{"compound": "Cu2SiS3(100) surface", "space_group": "Cmc21, No. 36", "system": "t_film = 5.4 Å", "method": "mBEEF", "EA [eV]": 3.56}
{"compound": "Ca3FeN3", "space_group": "Cmcm", "system": "(001) surface, 5.0 Å film", "method": "MS1", "work function [eV]": 2.89}